free-standing (001) nanosheet of β-Ga2O3 (C2/m) containing 6 layers of cations, 2×1 slab with H2O adsorbed on both sides, 5 per 37 Å² on each, indexed to a 12.2 × 3.0 × 5.8 Å cell
functional: r2SCAN on r2SCAN+rVV10 geometries
remark: not checked against measurements
energy relative to the bulk β (C2/m) phase and free H2O at 0 K: -204.1 meV per cation